Within PBEsol, the (110) surface of TiMoN [I41md] (4.4 Å film) is found to have a N(E) within ~0.2 eV of E_F of 1.017 states/eV per atom.